First-principles data

At the harmonic transition-state theory on rev-vdW-DF2 level, the reaction Ni(dmap)2* → Ni(dmap)* + dmap* on Ni-terminated δ-Ni2Si(100) (axes b < a < c) (dmap: 1-dimethylamino-2-propoxide) (remark: this method missed its lab check on barriers; DFT didn't follow the whole path) shows a base-10 logarithm of the forward reaction rate constant in s⁻¹ at 200 °C of 9.4, a base-10 logarithm of the forward reaction rate constant in s⁻¹ at 300 °C of 10.1, a base-10 logarithm of the forward reaction rate constant in s⁻¹ at 400 °C of 10.6, a log10(k_rev/s⁻¹) at 300 °C, per site at unit coverages of -5.5 and a log10 of the reactive uptake coefficient per gas-surface collision at T = 300 °C of 0.0.
According to harmonic transition-state theory on optB88-vdW//rev-vdW-DF2, the reaction Ta((CH3)3CNH)(NH2)* → Ta((CH3)3CN)(NH2)* + H* on N-terminated ε-TaN(10-11) (remark: the same calculation in rev-vdW-DF2 missed its lab check on barriers; the barrier may be too low, as DFT didn't follow the whole path) has a base-10 logarithm of the forward reaction rate constant in s⁻¹ at 200 °C of 8.4, a base-10 logarithm of the forward reaction rate constant in s⁻¹ at 300 °C of 9.4, a base-10 logarithm of the forward reaction rate constant in s⁻¹ at 400 °C of 10.1 and a log10(k_rev/s⁻¹) at 300 °C, per site at unit coverages of -2.1.
According to harmonic transition-state theory on RPBE//rev-vdW-DF2, the reaction cyclo[CH2CH2CH2CH2CH]* → cyclo[CH2CH2CH2CHCH]* + H* on Ru/Si-terminated CsCl-type RuSi(110) has a base-10 logarithm of the forward reaction rate constant in s⁻¹ at 200 °C of 5.8, a base-10 logarithm of the forward reaction rate constant in s⁻¹ at 300 °C of 7.1, a base-10 logarithm of the forward reaction rate constant in s⁻¹ at 400 °C of 8.0 and a log10(k_rev/s⁻¹) at 300 °C, per site at unit coverages of 6.6.
At the harmonic transition-state theory on RPBE//rev-vdW-DF2 level, the decomposition of chemisorbed or physisorbed CH3CH(CH3)NH2 to surface-bound CH3CH(CH3)NH and H on Ni/Si-terminated NiSi(111) shows a base-10 logarithm of the forward reaction rate constant in s⁻¹ at 200 °C of 5.6, a base-10 logarithm of the forward reaction rate constant in s⁻¹ at 300 °C of 6.8, a base-10 logarithm of the forward reaction rate constant in s⁻¹ at 400 °C of 7.7, a log10(k_rev/s⁻¹) at 300 °C, per site at unit coverages of 2.7 and a log10 of the reactive uptake coefficient per gas-surface collision at T = 300 °C of -4.1.
According to harmonic transition-state theory on RPBE//rev-vdW-DF2, the reaction Mo(C6H6)2* + O* → Mo(cyclo[CCHCHCHCHCH])(C6H6)* + OH* on Mo(110) precovered with 4.6 O per nm² (cell cross-section 1.75 nm^2) (remark: may be too fast, as any rise to the separated fragments isn't counted) has a log10 of the forward rate constant in site⁻¹ s⁻¹ at 200 °C and unit coverages of -2.9, a log10 of the forward rate constant in site⁻¹ s⁻¹ at 300 °C and unit coverages of -0.2 and a log10 of the forward rate constant in site⁻¹ s⁻¹ at 400 °C and unit coverages of 1.8.
According to harmonic transition-state theory on r2SCAN+rVV10//rev-vdW-DF2, the decomposition of chemisorbed or physisorbed CH3CH(CH3)CH3 to surface-bound CH3CH(CH2)CH3 and H on Al/Ir-terminated IrAl(110) (remark: the same calculation in rev-vdW-DF2 missed its lab check on barriers) has a base-10 logarithm of the forward reaction rate constant in s⁻¹ at 200 °C of 5.8, a base-10 logarithm of the forward reaction rate constant in s⁻¹ at 300 °C of 7.0, a base-10 logarithm of the forward reaction rate constant in s⁻¹ at 400 °C of 7.8, a log10(k_rev/s⁻¹) at 300 °C, per site at unit coverages of 6.4 and a log10 of the reactive uptake coefficient per gas-surface collision at T = 300 °C of -3.6.
At the harmonic transition-state theory on r2SCAN+rVV10//rev-vdW-DF2 level, the surface reaction SiHI* → SiH* + I* on the Si-terminated PtSi(011) surface (axes b < a < c) (remark: the same calculation in rev-vdW-DF2 missed its lab check on barriers) shows a base-10 logarithm of the forward reaction rate constant in s⁻¹ at 200 °C of 11.9, a base-10 logarithm of the forward reaction rate constant in s⁻¹ at 300 °C of 12.0, a base-10 logarithm of the forward reaction rate constant in s⁻¹ at 400 °C of 12.1 and a log10(k_rev/s⁻¹) at 300 °C, per site at unit coverages of 7.3.
At the harmonic transition-state theory on r2SCAN+rVV10//rev-vdW-DF2 level, RuO3(ads) → RuO2(ads) + O(ads) on Ru(0001) at a C precoverage of 3.9 nm⁻² (cell cross-section 1.02 nm^2) (remark: the same calculation in rev-vdW-DF2 missed its lab check on clean surfaces' barriers; the layer rearranges into a higher form than its reference, and a lower one may exist; an adsorbed state may be short-lived; the search may have missed a lower arrangement of the layer) shows a base-10 logarithm of the forward reaction rate constant in s⁻¹ at 200 °C of 10.7, a base-10 logarithm of the forward reaction rate constant in s⁻¹ at 300 °C of 11.2 and a base-10 logarithm of the forward reaction rate constant in s⁻¹ at 400 °C of 11.5.
At the harmonic transition-state theory on r2SCAN+rVV10//rev-vdW-DF2 level, the reaction MoH(Cp)* → Mo(Cp)* + H* on Si-terminated hexagonal MoSi2(10-11) (remark: the same calculation in rev-vdW-DF2 missed its lab check on barriers) shows a base-10 logarithm of the forward reaction rate constant in s⁻¹ at 200 °C of 5.9, a base-10 logarithm of the forward reaction rate constant in s⁻¹ at 300 °C of 7.3, a base-10 logarithm of the forward reaction rate constant in s⁻¹ at 400 °C of 8.2 and a log10(k_rev/s⁻¹) at 300 °C, per site at unit coverages of 6.3.
At the harmonic transition-state theory on RPBE//rev-vdW-DF2 level, the reaction Rh(acac)(CO)2* → Rh(CH3C(O)CC(CH3)O)(CO)2* + H* on Al/Rh-terminated RhAl(110) (acac: acetylacetonate) (remark: further bonds break past the saddle) shows a base-10 logarithm of the forward reaction rate constant in s⁻¹ at 200 °C of 13.0, a base-10 logarithm of the forward reaction rate constant in s⁻¹ at 300 °C of 13.1, a base-10 logarithm of the forward reaction rate constant in s⁻¹ at 400 °C of 13.1, a log10(k_rev/s⁻¹) at 300 °C, per site at unit coverages of 5.0 and a log10 of the reactive uptake coefficient per gas-surface collision at T = 300 °C of -3.9.
At the harmonic transition-state theory on r2SCAN+rVV10//rev-vdW-DF2 level, decomposition of surface-bound SiH3OC(CH3)(CHC(CH3)(O)) to adsorbed acetylacetonate and adsorbed SiH3 on iridium (211) (acac: acetylacetonate) (remark: the same calculation in rev-vdW-DF2 missed its lab check on barriers; a lower, chelated state may have been missed; the path may rise further; the barrier may be far too high, as the path may not begin at the reactant's lowest pose; it probably has a faster way to split; only an estimate, as no saddle converged; a reactant or product has no intact minimum; further bonds break past the saddle) shows a base-10 logarithm of the forward reaction rate constant in s⁻¹ at 200 °C of 9.2, a base-10 logarithm of the forward reaction rate constant in s⁻¹ at 300 °C of 9.8 and a base-10 logarithm of the forward reaction rate constant in s⁻¹ at 400 °C of 10.2.
According to harmonic transition-state theory on optB88-vdW//rev-vdW-DF2, the reaction SiCl* + H* → HCl* + Si* on Si-terminated TiSi(210) (axes b < c < a) (remark: the same calculation in rev-vdW-DF2 missed its lab check on barriers; only an estimate, as no saddle converged) has a log10 of the forward rate constant in site⁻¹ s⁻¹ at 200 °C and unit coverages of -2.0, a log10 of the forward rate constant in site⁻¹ s⁻¹ at 300 °C and unit coverages of 0.6, a log10 of the forward rate constant in site⁻¹ s⁻¹ at 400 °C and unit coverages of 2.5 and a log10(k_rev/s⁻¹) at 300 °C, per site at unit coverages of 8.5.
According to harmonic transition-state theory on r2SCAN+rVV10//rev-vdW-DF2, the elementary step AlF2* + * → AlF* + F* on Al3Ti(110) with Al termination (remark: the same calculation in rev-vdW-DF2 missed its lab check on barriers) has a base-10 logarithm of the forward reaction rate constant in s⁻¹ at 200 °C of 5.8, a base-10 logarithm of the forward reaction rate constant in s⁻¹ at 300 °C of 7.1, a base-10 logarithm of the forward reaction rate constant in s⁻¹ at 400 °C of 8.0 and a log10(k_rev/s⁻¹) at 300 °C, per site at unit coverages of 11.7.
According to harmonic transition-state theory on r2SCAN+rVV10//rev-vdW-DF2, the elementary step CH3OH* + * → CH3O* + H* on Ni(111) (remark: the same calculation in rev-vdW-DF2 missed its lab check on barriers) has a base-10 logarithm of the forward reaction rate constant in s⁻¹ at 200 °C of 5.8, a base-10 logarithm of the forward reaction rate constant in s⁻¹ at 300 °C of 7.1, a base-10 logarithm of the forward reaction rate constant in s⁻¹ at 400 °C of 8.0, a log10(k_rev/s⁻¹) at 300 °C, per site at unit coverages of 0.1 and a log10 of the reactive uptake coefficient per gas-surface collision at T = 300 °C of -2.7.
According to harmonic transition-state theory on optB88-vdW//rev-vdW-DF2, the reaction Si2* → 2 Si* on Si-terminated CoSi2(111) (remark: the same calculation in rev-vdW-DF2 missed its lab check on barriers) has a base-10 logarithm of the forward reaction rate constant in s⁻¹ at 200 °C of 10.3, a base-10 logarithm of the forward reaction rate constant in s⁻¹ at 300 °C of 10.7, a base-10 logarithm of the forward reaction rate constant in s⁻¹ at 400 °C of 11.0 and a log10(k_rev/s⁻¹) at 300 °C, per site at unit coverages of 7.2.
At the harmonic transition-state theory on optB88-vdW//rev-vdW-DF2 level, the elementary step SiH2F* + * → SiH2* + F* on Mo3Si(110) with Si termination (remark: the same calculation in rev-vdW-DF2 missed its lab check on barriers) shows a base-10 logarithm of the forward reaction rate constant in s⁻¹ at 200 °C of 8.4, a base-10 logarithm of the forward reaction rate constant in s⁻¹ at 300 °C of 9.1, a base-10 logarithm of the forward reaction rate constant in s⁻¹ at 400 °C of 9.6 and a log10(k_rev/s⁻¹) at 300 °C, per site at unit coverages of 9.3.